With HSE06 + SOC, we obtain for GaAs0.0625Sb0.9375/In0.0625Al0.9375As on In0.49Ga0.51As(110) a conduction band step from GaAs0.0625Sb0.9375 to In0.0625Al0.9375As of 0.119 eV, a valence band step from In0.0625Al0.9375As to GaAs0.0625Sb0.9375 of 1.33 eV, a calculated energy gap of GaAs0.0625Sb0.9375 of 0.384 eV and a calculated energy gap of In0.0625Al0.9375As of 1.83 eV.